DFT results

When rhombohedral In4GaP4Bi in No. 160 (-3% biaxial (0001) strain at constant perpendicular cell length) is calculated with DFT (r2SCAN), the ⟨dNN⟩ is 2.493 Å, the shortest P nearest-neighbour distance is 2.344 Å and the first-shell P bond distance (max.) is 2.536 Å.